Computed values

We ran PBEsol on a sheet of CaPS3 and found that its electron affinity (EA) is 3.87 eV.
We ran r2SCAN on a slab cut parallel to the (100) plane of sodium thallium bromide Na2Tl3Br5 (~13 Å thick, indexed on the ordered crystal's axes, outermost Tl replaced by Ag) and found that its electron affinity (EA) is 3.76 eV.
We ran HISS on a (11-20) slab of rubidium potassium cadmium arsenide RbKCd2As2 (#164) (film thickness 9.0 Å) and found that its electron affinity (EA) is 2.74 eV.
When the (001) surface of ZnAs2 (P43212) (19.3 Å film) is calculated with HSEsol, the electron affinity (EA) is 3.41 eV.
We ran BEEF-vdW on a (10-10) slab of 2H-CuAlO2 (#194) (film thickness 4.9 Å) and found that its electron affinity (EA) is 3.58 eV.
We ran LDA on a (101) slab of Zr2N2O (#139) (film thickness 11.3 Å) and found that its electron affinity (EA) is 3.40 eV.
When a (100) slab of Zn4STe3 (#121) (film thickness 5.9 Å) is calculated with PBEsol+D3, the electron affinity (EA) is 4.16 eV.
When a nanosheet of indium lead fluoride In2PbF4 (#139) (1L) is calculated with r2SCAN, the electron affinity (EA) is 2.51 eV.
When a (11-20) slab of rubidium calcium chloride RbCaCl3 (#161) (film thickness 15.1 Å) is calculated with PBEsol, the electron affinity (EA) is 2.22 eV.
When a (001) slab of sodium indium iodide NaIn2I3 (#71) (film thickness 21.5 Å) is calculated with TM, the electron affinity (EA) is 3.32 eV.
When the (100) surface of Li4OBr2 (I4/mmm) (3.9 Å film) is calculated with r2SCAN, the electron affinity (EA) is 1.47 eV.
We ran MS0 on a (110) slab of tantalum nitride TaN (#109) (film thickness 13.3 Å) and found that its electron affinity (EA) is 2.62 eV.
We ran HISS+SOC on a (11-20) slab of potassium lead tin arsenide K2PbSnAs2 (#156) (film thickness 4.2 Å) and found that its electron affinity (EA) is 2.47 eV.
We ran PBEsol on a (100) slab of actinium zinc vanadium nitride AcZn2VN4 (#121) (film thickness 10.7 Å) and found that its electron affinity (EA) is 4.33 eV.
We ran PBEsol on a (001) slab of indium bromide InBr2 (#52) (film thickness 5.2 Å) and found that its electron affinity (EA) is 3.73 eV.
We ran HSE06 on a (100) slab of barium magnesium tin arsenide BaMgSnAs2 (#36) (film thickness 9.1 Å) and found that its electron affinity (EA) is 2.49 eV.
We ran HISS on a neutral Se vacancy (V_Se) (next to 3 Bi and 2 Sb) in a sheet of Bi2Sb2S3Se3 (30-atom host supercell) and found that its electron affinity (EA) is 4.25 eV.
When a (11-20) slab of strontium ruthenium nickel oxide SrRuNiO6 (#149) (film thickness 10.0 Å) is calculated with r2SCAN, the electron affinity (EA) is 5.68 eV.
When a nanosheet of indium tin telluride InSnTe (#166) (1L) is calculated with rev-vdW-DF2, the electron affinity (EA) is 4.78 eV.
When a nanosheet of tungsten molybdenum oxide WMoO6 (#6) (2-layer stack) is calculated with HSE06 (remark: doubtful), the electron affinity (EA) is 6.76 eV.
We ran sX-LDA on a (100) slab of Sr3AsBi (#59) (film thickness 7.2 Å) and found that its electron affinity (EA) is 3.84 eV.
We ran PBEsol on a (100) slab of hafnium oxide HfO2 (#31) (film thickness 6.8 Å) and found that its electron affinity (EA) is 2.17 eV. When HfO2 (phase not stated) is measured, the electron affinity is 2.7 eV.
We ran HSE12s on a slab cut parallel to the (001) plane of calcium titanium fluoride CaTiF6 (roughly 8 Å in thickness, outermost F sites occupied by Cl) and found that its electron affinity (EA) is 4.36 eV.
We ran PBEsol on the (010) surface of Pb3CdSnTe5 (Cm) (9.0 Å film) and found that its electron affinity (EA) is 3.97 eV.
When a nanosheet of tantalum molybdenum selenide TaMoSe4 is calculated with r2SCAN, the electron affinity (EA) is 5.25 eV.
We ran HSE06 on a (001) slab of yttrium copper sulfide YCuS2 (#19) (film thickness 6.2 Å) and found that its electron affinity (EA) is 3.67 eV.
We ran HSEsol+SOC on a (100) slab of indium gallium phosphide In2Ga3P5 (#119) (film thickness 4.0 Å) and found that its electron affinity (EA) is 3.57 eV.
When a (100) slab of lithium zirconium oxide Li2ZrO3 (#65) (film thickness 6.3 Å) is calculated with HSEsol, the electron affinity (EA) is 2.11 eV.
We ran PBEsol on a (11-20) slab of cadmium mercury selenide Cd3Hg2Se5 (#160) (film thickness 6.5 Å) and found that its electron affinity (EA) is 4.36 eV.
We ran PBEsol+U on a (001) slab of magnesium titanium oxide MgTiO3 (#2) (film thickness 10.1 Å) and found that its electron affinity (EA) is 3.04 eV.
We ran r2SCAN on a slab cut parallel to the (001) plane of lead fluoride PbF3 (roughly 9 Å in thickness, outermost F sites occupied by Cl) and found that its electron affinity (EA) is 5.38 eV.
We ran PBEsol on a (110) slab of Ca2Ge3O8 (#12) (film thickness 15.4 Å) and found that its electron affinity (EA) is 3.64 eV.